InPt4, (100)-oriented slab, about 9 Å thick ({310} on the underlying cubic axes), with Ni for the outermost Pt; DFT-HSE06; N(E) within ~0.2 eV of EF 0.316 states/eV per atom; spin polarisation in the vicinity of the Fermi level -3.42 %; maximum site-projected spin moment 1.451 μ_B
BaNa2Se4Si (I-42m); PET-OMat-S+D3(BJ) (machine-learned potential); C11 61.27 GPa; C12 19.89 GPa; C13 18.52 GPa; C33 45.86 GPa; C44 11.90 GPa
HfSeTe (Cm), free-standing 2D crystal, 1 layer; r2SCAN+D3(BJ); cleaving energy 0.3 J/m^2
(11-20) NNbTa surface (P-3m1), 9.3 Å film; DFT-PBEsol; N(E) within ~0.2 eV of EF 0.578 states/eV per atom
BaGa (I4/mmm), neutral interstitial carbon atom (C_i), 64-atom cell, Ba-rich; r2SCAN+SOC (remark: doubtful: it includes the strain energy of another functional's geometry); defect formation energy 1.3 eV
PdW15 (Cmmm), middle pair; PET-MAD-S 1.6 (machine-learned potential); pair binding energy (negative = bound) 0.138 eV
ordered In0.5Ga0.25Al0.25Sb (Pm), neutral antimony vacancy defect (VSb) (site 7 of 8), 32-atom cell; DFT-HSE06; theoretical energy of the lowest unoccupied state relative to the highest occupied state 0.000 eV
GaNb2Pd4Tl (Pmmm); DFT-PBEsol; theoretical electronic band gap 0.0 eV
(11-20) Al2As5B2Ga surface (R3m), 7.5 Å film; DFT-HSE06; ionization energy 5.6 eV
As3InIr4La2 (P-4m2), neutral arsenic vacancy defect (VAs) (5-fold site), 30-atom cell; DFT-r2SCAN; N(E) within ~0.4 eV of EF 0.405 states/eV per atom
ordered HfS1.25Se0.75 (P3m1), neutral selenium vacancy defect (VSe) (site 1 of 3), 36-atom cell; rVV10 (remark: doubtful: the moment doesn't fit the electron count, so bands are partly filled on this k-mesh); total magnetization of the cell 1.456 μ_B; maximum site-projected spin moment 0.198 μ_B
MoIrO6 (P4/mnc), Pt substituting for Ir, 1 in 4; MS-PBEl; N(E) within ~0.4 eV of EF 0.416 states/eV per atom
ordered Sr1.5Ca1.5Sn5 (C2); DFT-r2SCAN; N(E) within ~0.4 eV of EF 0.372 states/eV per atom; Hill-averaged shear modulus GH 20.26 GPa; E_Hill 51.41 GPa; Sr3Sn5–Ca3Sn5 mixing energy (Cmcm endmembers as reference) 16.38 meV/atom; Poisson's ratio from the Hill-averaged bulk and shear moduli 0.269; speed of sound (longitudinal, polycrystalline) 3.445 km/s
BiK4O12Ta3 (Im-3m); DFT-r2SCAN; lattice parameter a 8.056 angstrom
Ba4O10Sc3 (I4/mmm); DFT-r2SCAN; lattice parameter a 4.173 angstrom; cell parameter along the c axis 30.01 angstrom
ClI2Ti (Ama2), substitutional hafnium on the titanium site (HfTi), 1 in 8; DFT-r2SCAN (remark: doubtful: the cells may differ in a second way, such as a distortion that only some of them made, so their differences needn't come from the stated change); N(E) within ~0.4 eV of EF 0.412 states/eV per atom; spin polarisation in the vicinity of the Fermi level 60.57 %; maximum site-projected spin moment 1.017 μ_B
CNNbTa (P3m1), substitutional fluorine on the nitrogen site (FN), 25% F; TPSS; N(E) within ~0.4 eV of EF 0.397 states/eV per atom
I5InTl4, (010)-oriented slab, about 10 Å thick, with Na for the outermost In; DFT-r2SCAN; theoretical minimum vertical band gap 2.348 eV
Ga4In3Sb7 (I-4m2), neutral antimony vacancy defect (VSb) (site 2 of 4), 28-atom cell; DFT-r2SCAN; average outward displacement of the defect's nearest neighbors -0.239 angstrom; maximum atomic displacement in the host lattice 0.877 angstrom
(101) SiU3 surface (I4/mcm), 4.8 Å film; PBEsol+SOC (remark: doubtful: it includes the strain energy of another functional's geometry); specific surface energy 1.9 J/m^2
Cr6Ta7, (10-11)-oriented slab, about 8 Å thick; DFT-PBEsol; lattice parameter a 4.914 angstrom; cell length b 18.71 angstrom; mean NN distance 2.481 angstrom; thickness between the outermost atoms 7.443 angstrom
O6V2W (P4_2/mnm); DFT-r2SCAN; lattice parameter a 4.622 angstrom; cell parameter along the c axis 8.862 angstrom; vs measured: a = 4.629, c = 8.912 Å (trirutile, X-ray powder diffraction)
FeNaO8Se2 (C2/m); AK13; total magnetization of the cell 15 μ_B; maximum site-projected spin moment 4.160 μ_B
(100) AlBaGa surface (P4/nmm), 4.4 Å film; rSCAN; theoretical electronic band gap 0.2 eV